Computed values

## monoclinic LuBiO3 (lutetium bismuth oxide) in C2/c, (111) facet, top layer half a plane of O, then Bi
DFT-r2SCAN results
E_surf: 0.74 J m⁻²

## orthorhombic RbAuSe (rubidium gold selenide) in Cmcm, (010) facet, top layer Se, then Rb
r²SCAN+rVV10 results
E_surf: 0.35 J m⁻²

## monoclinic C10H12CuN4O4 in P21/c, (010) facet, top layer H, then C, H, C, H, C and N
r²SCAN+rVV10 results
E_surf: 0.14 J m⁻²

## GdNiO3 in Pnma, (121) surface, ending in 4 O over O
DFT-r2SCAN results
E_surf: 1.39 J m⁻²